Calculated properties

HSE06-D3(BJ) on r²SCAN+rVV10 geometries gives an AbbA CbbC bilayer of GaSe-type Ga2SSe with an Se/Se interface, atomic planes S-Ga-Ga-Se-Se-Ga-Ga-S from the bottom (stacking notation starts at the bottom, capitals mark anions) (remark: not checked against measurements; sensitive to the layer spacing, which this method didn't relax) a ΔE relative to AbbA BaaB stacking of 2.18 meV per unit cell.